Simulation summary

Q: What does r²SCAN ΔSCF on r²SCAN+rVV10 geometries give for a surface Si atom (bonded to H and 2 Si, and to O of the adsorbate; 1.0 Å below the adsorbate-free surface's top heavy atom) beside reacted RuO4 (split into O2Ru (on Si) and 2 × O (on Si)) on Si(100)-2×1 surface saturated with H–Si–Si–OH dimers, all oriented the same way within a row (adsorbate coverage of 0.85 per nm²) (remark: its lab check passed, but had no case like this; other products may be lower)?
A: The core-level Si 2p3/2 binding energy (from the vacuum level of the adsorbate-free surface, calibrated to one measured line) is 104.65 eV, the core-level Si 2p3/2 binding-energy shift (relative to the substrate's own line) is 1.08 eV, the initial-state part of the Si 2p3/2 shift (relative to the substrate's own line) is 0.38 eV and the final-state (screening) part of the Si 2p3/2 shift (relative to the substrate's own line) is 0.70 eV.